Computed values

Within r²SCAN, AlNi4 in I4/m is found to have a formation energy of -0.29 eV/atom.

MnCrSi2 in P21 was studied in r²SCAN, where its formation energy equals -0.26 eV/atom.